First-principles data

According to transition-state theory on r2SCAN+rVV10, the reaction [C7H5O2]* + MoCl5 → Cl* + [C7H5O2]MoCl4 at a full inhibitor layer of benzoic acid (bound by PhCOOH + OH* → C7H5O2* + H2O; 3.4 per nm²), less one molecule per cell, on non-crystalline SiO2 with 4.1 surface OH groups per square nanometer (lateral cell area 1.45 nm², under 10 Pa of gas) (remark: not checked against measurements; one patch of a glass that a learned potential made; the slab has a lower form; with estimated vibrations) has a log10 of the first-order pre-exponential factor for reaction of the adsorbed species in s⁻¹ at 400 °C of 13.2 and a log10 of the rate constant from the adsorbed state in s⁻¹ at 400 °C of -3.7.
According to transition-state theory on r2SCAN+rVV10, the reaction O-[C3H9Si]* + Hf(NMe2)4 → O-Hf(NMe2)3* + [C3H9Si]NMe2 (Hf(NMe2)4 = tetrakis(dimethylamido)hafnium) at a full inhibitor layer of (dimethylamino)trimethylsilane (bound by SiMe3(NMe2) + H* → SiC3H9* + C2H7N; 2.3 per nm²), less one molecule per cell, on rutile SnO2(110) with 4.7 nm⁻² terminal OH and 4.7 nm⁻² bridging OH (lateral cell area 1.29 nm², under 10 Pa of gas) (remark: not checked against measurements; from a constrained structure, not a true saddle; other bonds change too; sensitive to the slab's thickness; with estimated vibrations) has a log10 of the first-order pre-exponential factor for reaction of the adsorbed species in s⁻¹ at 250 °C of 9.9 and a log10 of the rate constant from the adsorbed state in s⁻¹ at 250 °C of -18.2.
According to transition-state theory on r2SCAN+rVV10, the reaction MoCl5 → MoCl5* (between the inhibitors) at a full inhibitor layer of butylphosphonic acid (bound by BuPO3H2 → PC4H10O3* + ½ H2; 5.4 per nm²), less one molecule per cell, on clean Co(0001) surface (lateral cell area 1.47 nm², under 10 Pa of gas) (remark: not checked against measurements; each molecule is taken to wait as the bound ion; from a constrained structure, not a true saddle; the adsorbed precursor is ionized, so this holds only at about one per cell; the inhibitors move aside, over an unknown barrier; the top may be a constrained point on the way into the layer; with estimated vibrations) has a log10 of the first-order pre-exponential factor for reaction of the adsorbed species in s⁻¹ at 400 °C of 12.2 and a log10 of the rate constant from the adsorbed state in s⁻¹ at 400 °C of 4.0.
According to transition-state theory on r2SCAN+rVV10, the reaction HfCl4 → HfCl3* + Cl* at a full inhibitor layer of aniline (bound by aniline → C6H6N* + ½ H2; 2.7 per nm²) on clean W(110) surface (lateral cell area 1.48 nm², under 10 Pa of gas) (remark: not checked against measurements; from a constrained structure, not a true saddle; the top may be a constrained point on the way into the layer; with estimated vibrations) has a log10 of the first-order pre-exponential factor for reaction of the adsorbed species in s⁻¹ at 250 °C of 13.5 and a log10 of the rate constant from the adsorbed state in s⁻¹ at 250 °C of 12.2.
According to transition-state theory on r2SCAN+rVV10, the reaction [C4H10O3P]* + Ru(tmm)(CO)3 → [C4H10O3P]Ru(tmm)(CO)2* + CO (Ru(tmm)(CO)3 = tricarbonyl(trimethylenemethane)ruthenium) at a full inhibitor layer of butylphosphonic acid (bound by BuPO3H2 → PC4H10O3* + ½ H2; 4.8 per nm²), less one molecule per cell, on clean Pt(111) surface (lateral cell area 1.67 nm², under 10 Pa of gas) (remark: not checked against measurements; from a constrained structure, not a true saddle; the reference layer relaxed to a lower form; with estimated vibrations) has a log10 of the first-order pre-exponential factor for reaction of the adsorbed species in s⁻¹ at 250 °C of 11.8 and a log10 of the rate constant from the adsorbed state in s⁻¹ at 250 °C of -6.6.
According to transition-state theory on r2SCAN+rVV10, the reaction Ru(EtCp)2 → Ru(EtCp)* + EtCp* (Ru(EtCp)2 = bis(ethylcyclopentadienyl)ruthenium) at a full inhibitor layer of imidazole (bound by imidazole → C3H3N2* + ½ H2; 6.1 per nm²), less one molecule per cell, on bare Cu(111) (1.48 nm² cell, gas at 10 Pa) (remark: not checked against measurements; a surface atom is drawn up, over an unknown barrier; from a constrained structure, not a true saddle; its electronic state is in doubt; with estimated vibrations) has a log10 of the first-order pre-exponential factor for reaction of the adsorbed species in s⁻¹ at 250 °C of 13.9 and a log10 of the rate constant from the adsorbed state in s⁻¹ at 250 °C of -31.6.
According to transition-state theory on r2SCAN+rVV10, the reaction [C5H5N]* + Ru(tmm)(CO)3 → [C5H5N]Ru(tmm)(CO)2* + CO (Ru(tmm)(CO)3 = tricarbonyl(trimethylenemethane)ruthenium) at a full inhibitor layer of pyridine (bound by pyridine → pyridine*; 1.9 per nm²), less one molecule per cell, on disordered RuO2 layer on Ru(0001), with 3.8 OH per nm² (a model of ruthenium's native oxide) (1.57 nm² cell, gas at 10 Pa) (remark: not checked against measurements; from a constrained structure, not a true saddle; one patch of a glass that a learned potential made; other bonds change too; with estimated vibrations) has a log10 of the first-order pre-exponential factor for reaction of the adsorbed species in s⁻¹ at 250 °C of 13.1.
According to transition-state theory on r2SCAN+rVV10, the reaction Hf(NMe2)4 → HfC6H18N3* + C2H6N* (Hf(NMe2)4 = tetrakis(dimethylamido)hafnium) at a full inhibitor layer of aniline (bound by aniline → C6H6N* + ½ H2; 3.9 per nm²), less one molecule per cell, on Mo(110) with a (2×1) overlayer of 0.5 ML O in threefold hollow sites (lateral cell area 1.82 nm², under 10 Pa of gas) (remark: not checked against measurements; from a constrained structure, not a true saddle; the inhibitors move aside, over an unknown barrier; the top may be a constrained point on the way into the layer; with estimated vibrations) has a log10 of the first-order pre-exponential factor for reaction of the adsorbed species in s⁻¹ at 250 °C of 7.8 and a log10 of the rate constant from the adsorbed state in s⁻¹ at 250 °C of -9.1.
According to transition-state theory on r2SCAN+rVV10, the reaction SiMe2(C2H4CF3)(NMe2) → SiMe2(C2H4CF3)* + NMe2* (SiMe2(C2H4CF3)(NMe2) = (dimethylamino)dimethyl(3,3,3-trifluoropropyl)silane) on amorphous HfO2 with 6.7 OH per nm² (1.19 nm² cell, gas at 10 Pa) (remark: this method missed its lab check on sticking probabilities; one patch of a glass that a learned potential made; other bonds change too; the saddle covers only part of the step; with estimated vibrations) has a log10 of the first-order pre-exponential factor for reaction of the adsorbed species in s⁻¹ at 250 °C of 12.2 and a log10 of the rate constant from the adsorbed state in s⁻¹ at 250 °C of 3.4.
At the transition-state theory on r2SCAN+rVV10 level, the reaction N-H* + RuO4 → N-RuO3(OH)* on dimerized Si(100)-(2×1) slab bearing one NH2 per dimer along one side of the row and one H per dimer along the other (lateral cell area 1.18 nm², under 10 Pa of gas) (remark: this method missed its lab check on sticking probabilities; a lower, reacted state exists; an electron probably moves on adsorption; with estimated vibrations) shows a log10 of the first-order pre-exponential factor for reaction of the adsorbed species in s⁻¹ at 250 °C of 12.0 and a log10 of the rate constant from the adsorbed state in s⁻¹ at 250 °C of 3.0.
According to transition-state theory on r2SCAN+rVV10, the reaction O-[C6H11]* + HfCl4 → O-HfCl3* + [C6H11]Cl at a full inhibitor layer of 3-hexyne (bound by hexyne + H* → C6H11*; 3.1 per nm²), less one molecule per cell, on TiN(111) with a full monolayer of O at the next-layer N lattice sites and 1/3 ML H bonded to O (lateral cell area 1.62 nm², under 10 Pa of gas) (remark: not checked against measurements; from a constrained structure, not a true saddle; with estimated vibrations) has a log10 of the first-order pre-exponential factor for reaction of the adsorbed species in s⁻¹ at 250 °C of 10.9 and a log10 of the rate constant from the adsorbed state in s⁻¹ at 250 °C of -23.6.
At the transition-state theory on r2SCAN+rVV10 level, the reaction [C4H9S]* + Ta(NtBu)(NMe2)3 → NMe2* + [C4H9S]Ta(NtBu)(NMe2)2 (Ta(NtBu)(NMe2)3 = (tert-butylimido)tris(dimethylamido)tantalum) at a full inhibitor layer of butanethiol (bound by BuSH → C4H9S* + ½ H2; 5.7 per nm²) on clean Ru(0001) surface (lateral cell area 1.57 nm², under 10 Pa of gas) (remark: not checked against measurements; a surface atom is drawn up, over an unknown barrier; from a constrained structure, not a true saddle; with estimated vibrations) shows a log10 of the first-order pre-exponential factor for reaction of the adsorbed species in s⁻¹ at 250 °C of 9.3 and a log10 of the rate constant from the adsorbed state in s⁻¹ at 250 °C of -75.5.